DFT results

formula & symmetry & system & theory & remark & result \\
\hline
Pb8SSe3Te4 & R-3m & As substituting for Te (site 1 of 2), 1 in 8 & PBEsol & - & calculated largest spacing between adjacent energy levels near the Fermi level 0.235 eV; calculated energy gap between occupied and unoccupied states 0.000 eV \\
Na2LaO6I & R-3 & Ba substituting for La, 1 out of 7 & HSE06+SOC & doubtful: the k-mesh, or the interpolation on it, may be too coarse & calculated largest spacing between adjacent energy levels near the Fermi level 4.303 eV \\